Simulation summary

formula, symmetry, functional, formation energy [eV/atom]
Sr4GeSi3O8(OH)8, P1, r²SCAN, -2.3
Mg11PtW12O48, C2, r2SCANh, -2.5
BaY2Pd3, Cmcm, r²SCAN, -0.8
Rh4ZnTlGa2, I4/mmm, r²SCAN, -0.5
TaNiBe, P4/nmm, r²SCAN, -0.2
ordered InAs0.125P0.875, F-43m, r2SCAN+rVV10, -0.4
Zn3Be8SiTe12, P1, r2SCANh, -0.4
Mg15Ga4O21, Cm, HSE, -2.6
Ni4Sn3Sb9, Cm, r²SCAN, -0.1
HgZnIn2Ga2Sn2As2P6, P1, r2SCAN+rVV10, -0.3
Sn2Nb2O7, Cc, r2SCAN+rVV10, -2.3
KLiY2Ge2S6, P21/m, r2SCAN+rVV10, -1.5